When a surface In atom (bonded to 3 P, and to O of the adsorbate; 0.5 Å below the adsorbate-free surface's top heavy atom) beside intact adsorbed iPrOH on clean InP(110) slab (areal coverage of 0.68 per square nanometer) is calculated with r2SCAN on r2SCAN+rVV10 geometries, the Bader charge of In (ground state) is 1.02 e and the Bader charge of In (with the core hole, counting its charge) is 1.20 e.
When an In atom (bonded to 3 Cl) of intact adsorbed InCl3 on clean TiN(100) slab (areal coverage of 0.86 per square nanometer) is calculated with r2SCAN on r2SCAN+rVV10 geometries (remark: partly dissociated, with a bond stretched by over 18%; a charge-transfer final state, so the main line may lie higher), the Bader charge of In (with the core hole, counting its charge) is 1.00 e and the adsorbate's gain of Bader electrons with the core hole (which overstates the charge transfer) is 0.66.
When vacancy-mediated migration of In in molybdenum disilicide (I4/mmm, No. 139) (substitutional on the Si site, paired with V_Si) is calculated with r²SCAN, the Bader charge of In (in the lowest state) is 0.36 e, the magnetic moment of In (in the lowest state) is 0 μB, the relaxation volume (in the lowest state) is 6.5 Å³, the shortest In-Si distance (in the lowest state) is 2.62 Å and the shortest In-Mo distance (in the lowest state) is 2.65 Å.
When In diffusing interstitially in tantalum hemicarbide (P-3m1, No. 164) is calculated with r²SCAN, the Bader charge of In (in the lowest state) is -0.44 e, the magnetic moment of In (in the lowest state) is 0 μB, the relaxation volume (in the lowest state) is 21.8 Å³, the shortest In-Ta distance (in the lowest state) is 2.47 Å and the shortest In-C distance (in the lowest state) is 2.65 Å.